{"compound": "monoclinic Ag1 C8 Cu1 N6", "space_group": "Cm", "method": "r2SCAN+D3(BJ)", "remark": "doubtful: it relaxed to a cell whose proportions differ from the given one's by over 8%", "formation energy [eV/atom]": 0.40}
{"compound": "monoclinic ordered Ge₃Sn₀.₅Si₁.₅C₃", "space_group": "Pm", "method": "DFT-r2SCAN", "formation energy [eV/atom]": 0.38}
{"compound": "tetragonal Mo1 Nb3 Ni1 Ti1", "space_group": "I4/mmm", "method": "SOGGA", "formation energy [eV/atom]": -0.12}
{"compound": "monoclinic Nb2 Ti5", "space_group": "C2/c", "method": "DFT-PBEsol", "formation energy [eV/atom]": 0.07}
{"compound": "trigonal Ag1 Al3 Ni2", "space_group": "P3m1", "method": "DFT-PBEsol", "formation energy [eV/atom]": -0.20}
{"compound": "tetragonal Cu1 Ni1", "space_group": "I4₁/amd", "method": "DFT-r2SCAN", "formation energy [eV/atom]": 0.07}
{"compound": "Mg3SnSTeSe2", "space_group": "Cm", "method": "DFT-HSE06", "formation energy [eV/atom]": -1.01}
{"compound": "monoclinic La2 Pd1 Zn1", "space_group": "P2₁/m", "method": "MS-PBEl", "remark": "doubtful: it includes the strain energy of another functional's geometry", "formation energy [eV/atom]": -0.55}
{"compound": "monoclinic Bi3 S8 Sb1", "space_group": "Cm", "method": "rev-vdW-DF2", "formation energy [eV/atom]": -0.40}
{"compound": "monoclinic ordered Ga₁.₅Al₀.₅Se₀.₅Te₂.₅", "space_group": "Cm", "method": "WC", "remark": "doubtful: it includes the strain energy of another functional's geometry", "formation energy [eV/atom]": -0.33}
{"compound": "cubic P1 Pd2", "space_group": "Fm-3m", "method": "DFT-PBEsol", "formation energy [eV/atom]": -0.47}
{"compound": "monoclinic Au1 Ba2 N2", "space_group": "C2/c", "method": "DFT-PBEsol", "formation energy [eV/atom]": -0.62}
{"compound": "rhombohedral Al3 N7 Sc4", "space_group": "R3m", "method": "DFT-HSE06", "formation energy [eV/atom]": -1.69}
{"compound": "tetragonal O7 Si2 Y2", "space_group": "P4₃2₁2", "method": "LAK", "remark": "doubtful: it includes the strain energy of another functional's geometry", "formation energy [eV/atom]": -3.56}
{"compound": "cubic Cu3 O12 Ru4", "space_group": "Im-3", "method": "SevenNet-0 (machine-learned potential)", "formation energy [eV/atom]": -0.84}
{"compound": "monoclinic ordered HMg₀.₅Hg₀.₅OF", "space_group": "Pm", "method": "SevenNet-0+D3(BJ) (machine-learned potential)", "formation energy [eV/atom]": -1.76}